DFT results

Q: What does r²SCAN ΔSCF give for an In atom (with a share of the trapped electrons; neighbours O at 2.13, 2.21, 2.24, 2.27 and 2.47 Å; nearest metal In at 2.84 Å; 5.51 Å from the defect) at an O vacancy holding one H (charge -1; as H on metal; the missing O was bonded to 1 In, 1 Ga and 2 Zn; nearest metals Zn at 1.6 Å, Zn at 1.9 Å, Ga at 2.2 Å, In at 2.6 Å and Ga at 3.0 Å) in a-InGaZnO4 model prepared by cooling at 3 K/ps (remark: not checked against measurements; a learned potential made the glass; metals trap two of the electrons, and in HSE06 such forms are almost never as stable as charge +1; without the cell's charged background, about 0.2 eV higher per unit of positive charge)?
A: The core-electron binding energy shift ΔCEBE of In 3d from the In mean in the defect-free film is -0.57 eV.

Task: estimate the LAK ΔSCF on r²SCAN geometries result for an In atom (neighbours O at 2.08, 2.10, 2.20, 2.21, 2.26 and 2.38 Å; nearest metal Zn at 3.11 Å; 2.81 Å from the defect) at interstitial H (charge +1; as a hydroxyl; nearest metals Ga at 2.4 Å, In at 2.6 Å, In at 2.6 Å, Zn at 2.7 Å and In at 2.8 Å) in a-InGaZnO (In:Ga:Zn = 3:1:2) (remark: not checked against measurements; a learned potential made the glass; without the cell's charged background, about 0.2 eV higher per unit of positive charge).
Answer: core-electron binding energy shift ΔCEBE of In 3d from the In mean in the defect-free film 0.13 eV

Q: What does LAK ΔSCF on r²SCAN geometries give for an In atom (with a share of the trapped electrons; neighbours O at 2.18, 2.23, 2.25 and 2.60 Å; nearest metal In at 3.07 Å; 1.58 Å from the defect) at an O vacancy holding one H (charge -1; as H on metal; the missing O was bonded to 2 In and 1 Zn; nearest metals In at 1.6 Å, In at 1.8 Å, Zn at 2.3 Å, In at 3.2 Å and In at 3.3 Å) in amorphous indium-zinc oxide (1:1 In:Zn) (remark: not checked against measurements; a learned potential made the glass; the structure isn't a minimum in HSE06; it may ionize in a larger cell; metals trap two of the electrons, and in HSE06 such forms are almost never as stable as charge +1; without the cell's charged background, about 0.2 eV higher per unit of positive charge)?
A: The core-electron binding energy shift ΔCEBE of In 3d from the In mean in the defect-free film is -0.25 eV.

Task: estimate the r²SCAN ΔSCF result for an In atom (neighbours O at 2.10, 2.12, 2.28, 2.32 and 2.34 Å; H at 1.82 Å; nearest metal In at 3.15 Å; 1.81 Å from the defect) at an O vacancy holding one H (charge -1; as H on metal; the missing O was bonded to 3 In and 1 Ga; nearest metals In at 1.8 Å, In at 2.4 Å, Ga at 2.6 Å, In at 3.5 Å and In at 3.6 Å) in amorphous In-Ga-Zn oxide (In:Ga:Zn = 2:1:1) (remark: not checked against measurements; a learned potential made the glass; it may ionize in a larger cell; metals trap two of the electrons, and in HSE06 such forms are almost never as stable as charge +1; includes a lasting rearrangement of the glass; without the cell's charged background, about 0.2 eV higher per unit of positive charge).
Answer: core-electron binding energy shift ΔCEBE of In 3d from the In mean in the defect-free film -0.32 eV

Task: estimate the HSE06 ΔSCF on r²SCAN geometries result for an In atom (with a share of the trapped electrons; neighbours O at 2.16, 2.18, 2.32 and 2.36 Å; nearest metal In at 2.90 Å; 5.51 Å from the defect) at interstitial H (charge -1; as a hydroxyl; nearest metals In at 2.6 Å, In at 2.6 Å, Zn at 2.7 Å, Zn at 2.8 Å and Zn at 3.0 Å) in a-InGaZnO (In:Ga:Zn = 2:1:2) (remark: not checked against measurements; a learned potential made the glass; it may ionize in a larger cell; metals trap two of the electrons, and in HSE06 such forms are almost never as stable as charge +1; includes a lasting rearrangement of the glass; without the cell's charged background, about 0.2 eV higher per unit of positive charge).
Answer: core-electron binding energy shift ΔCEBE of In 3d from the In mean in the defect-free film -0.38 eV

Q: What does HSE06 ΔSCF on r²SCAN geometries give for an In atom (neighbours O at 2.12, 2.13, 2.14, 2.15 and 2.25 Å; nearest metal In at 3.23 Å; 2.0 Å from the defect) at an O vacancy (charge +2; the missing O was bonded to 4 In; nearest metals In at 2.0 Å, In at 2.4 Å, In at 2.5 Å, In at 2.7 Å and In at 3.2 Å) in amorphous In2O3 (remark: not checked against measurements; a learned potential made the glass; includes a lasting rearrangement of the glass; without the cell's charged background, about 0.2 eV higher per unit of positive charge)?
A: The core-electron binding energy shift ΔCEBE of In 3d from the In mean in the defect-free film is 0.56 eV.

Q: What does HSE06 ΔSCF on r²SCAN geometries give for an In atom (with a share of the trapped electrons; neighbours O at 2.04, 2.06, 2.17 and 2.36 Å; nearest metal Ga at 2.66 Å; 1.77 Å from the defect) at an O vacancy (charge 0; the missing O was bonded to 3 In and 1 Ga; nearest metals Ga at 1.6 Å, In at 1.8 Å, In at 2.4 Å, In at 2.7 Å and In at 3.4 Å) in a-InGaZnO (In:Ga:Zn = 3:1:1) (remark: not checked against measurements; a learned potential made the glass)?
A: The core-electron binding energy shift ΔCEBE of In 3d from the In mean in the defect-free film is -0.20 eV.

Task: estimate the HSE06 ΔSCF on r²SCAN geometries result for an In atom (neighbours O at 2.01, 2.07, 2.12, 2.19 and 2.32 Å; nearest metal In at 3.19 Å) in a-InGaZnO (In:Ga:Zn = 2:2:1) (quenched structure 7, no defects) (remark: not checked against measurements; a learned potential made the glass).
Answer: core-electron binding energy shift ΔCEBE of In 3d from the In mean in the defect-free film 0.21 eV

Q: What does PBEsol ΔSCF on HSE06 geometries give for an In atom (bonded to 5 O at 2.07 to 2.18 Å; 1.4 Å into the amorphous In2O3 from the interface) in a stack of amorphous In2O3 capped with amorphous HfO2 (remark: atoms' shifts narrowly missed their lab check; one small model of the interface)?
A: The In 3d core-level shift with respect to the mean binding energy in the a-In2O3 interior is -0.06 eV, the initial-state In 3d CLS (vs. a-In2O3 interior average) is -0.07 eV and the final-state (relaxation) component of the In 3d chemical shift referenced to the mean peak position inside the amorphous In2O3 is 0.01 eV.

Task: estimate the LAK ΔSCF on r²SCAN geometries result for an In atom (with a share of the trapped electrons; neighbours O at 2.12, 2.23, 2.25, 2.25 and 2.29 Å; nearest metal Zn at 3.07 Å; 2.61 Å from the defect) at interstitial H (charge -1; as a hydroxyl; nearest metals In at 2.5 Å, In at 2.6 Å, In at 2.6 Å, In at 2.7 Å and Zn at 3.4 Å) in a-InGaZnO (In:Ga:Zn = 5:1:3) (remark: not checked against measurements; a learned potential made the glass; it may ionize in a larger cell; metals trap two of the electrons, and in HSE06 such forms are almost never as stable as charge +1; includes a lasting rearrangement of the glass; without the cell's charged background, about 0.2 eV higher per unit of positive charge).
Answer: core-electron binding energy shift ΔCEBE of In 3d from the In mean in the defect-free film -0.46 eV

Task: estimate the LAK ΔSCF on r²SCAN geometries result for an In atom (neighbours O at 2.00, 2.05, 2.07 and 2.11 Å; nearest metal In at 3.16 Å; 2.55 Å from the defect) at interstitial H (charge +1; as a hydroxyl; nearest metals In at 2.6 Å, In at 2.7 Å, Ga at 2.8 Å, In at 2.8 Å and Ga at 2.9 Å) in amorphous indium-gallium oxide (1:1 In:Ga) (remark: not checked against measurements; a learned potential made the glass; without the cell's charged background, about 0.2 eV higher per unit of positive charge).
Answer: core-electron binding energy shift ΔCEBE of In 3d from the In mean in the defect-free film 0.15 eV

Task: estimate the HSE06 ΔSCF on r²SCAN geometries result for an In atom (with a share of the trapped electrons; neighbours O at 2.14, 2.17, 2.19 and 2.36 Å; nearest metal Zn at 2.94 Å; 1.86 Å from the defect) at an O vacancy (charge 0; the missing O was bonded to 1 In and 3 Zn; nearest metals Zn at 1.6 Å, Zn at 1.8 Å, In at 1.9 Å, Zn at 3.1 Å and Zn at 3.2 Å) in amorphous indium-zinc oxide (1:3 In:Zn) (remark: not checked against measurements; a learned potential made the glass; it may ionize in a larger cell).
Answer: core-electron binding energy shift ΔCEBE of In 3d from the In mean in the defect-free film -0.62 eV